[r2SCAN] Tc2NCl5 (Cmcm): ρ = 3.64 g cm⁻³, formation energy with respect to competing phases = -9 meV/atom, E_coh = 3.78 eV per atom, DOS at the Fermi level = 0.45 per eV per atom
[r2SCAN+U+rVV10] CoReCl6 (P-6): ρ = 4.31 g cm⁻³, formation energy with respect to competing phases = 70 meV/atom
[PBE] CrNaTe2 (Fd-3m): ρ = 5.24 g cm⁻³, formation energy with respect to competing phases = 37 meV/atom, E_coh = 2.98 eV per atom
[r2SCAN] K2LiOsO6 (Imm2): ρ = 4.70 g cm⁻³, formation energy with respect to competing phases = 86 meV/atom, E_coh = 4.28 eV per atom
[r2SCAN] InCa2K (Fm-3m): ρ = 2.90 g cm⁻³, formation energy with respect to competing phases = 130 meV/atom, E_coh = 2.07 eV per atom
[r2SCAN] Y3O3BrCl2 (Pmmn): ρ = 4.52 g cm⁻³, formation energy with respect to competing phases = 22 meV/atom, E_coh = 6.11 eV per atom
[PBE] Zn2MnAs2 (P-3m1): ρ = 5.96 g cm⁻³, formation energy with respect to competing phases = 145 meV/atom, E_coh = 2.44 eV per atom, DOS at the Fermi level = 0.14 per eV per atom
[r2SCAN] KMnFeAs2 (P42/mmc): ρ = 4.37 g cm⁻³, E_coh = 3.41 eV per atom, DOS at the Fermi level = 0.144 per eV per atom
[r2SCAN] Al3NiTi2 (Cmcm): ρ = 4.41 g cm⁻³, formation energy with respect to competing phases = -3 meV/atom, E_coh = 4.68 eV per atom, DOS at the Fermi level = 0.33 per eV per atom
[r2SCAN] sodium aluminum hexafluoride (Na3AlF6) (Fm-3m): ρ = 2.86 g cm⁻³, formation energy with respect to competing phases = 68 meV/atom, E_coh = 4.54 eV per atom [experiment: density = 2.77 g/cm³ (cubic, high-temperature phase, stable above 565 C)]
[r2SCAN] PdNiFe2 (I4/mmm): ρ = 9.22 g cm⁻³, formation energy with respect to competing phases = 30 meV/atom, E_coh = 4.61 eV per atom, DOS at the Fermi level = 0.62 per eV per atom
[PBE] SnSiO3 (R3m): ρ = 6.19 g cm⁻³, E_coh = 5.11 eV per atom